tantalum disilicide (P6222, no. 180), randomly distributed Ta vacancies, c = 12.2/100 per lattice site, or 37% relative to Ta sites only by GGA-PBEsol -> typical nearest-neighbor distance d(Ta–Ta) 3.12 Å, typical shortest Ta–Si distance for each Ta atom 2.57 Å, typical nearest-neighbor distance d(Si–Si) 2.50 Å